Within r2SCAN+rVV10, Ba8IrZn2 in C2/m is found to have a logarithmic volume derivative of the magnetic moment of -0.36 and a bulk modulus under hydrostatic loading of 10.9 GPa.

Within r²SCAN, Ba2O12Os3Rb in R-3m is found to have a saturation magnetic polarisation Js of 0.045 T and a spin polarization of the density of states at the Fermi level of -96 %.

Within r2SCAN+rVV10, Ce2K2NpS6 in C2/m is found to have a K/G of 1.63, a vl of 3.91 km s⁻¹, a shear wave velocity of 2.27 km s⁻¹, a mean sound velocity vm of 2.52 km s⁻¹, a ΘD of 242 K and a minimum lattice thermal conductivity of 0.49 W m-1 K-1.

Al3CrTi4 in P4/mmm was studied in r²SCAN, where its DOS at the Fermi level equals 0.62 per eV per atom.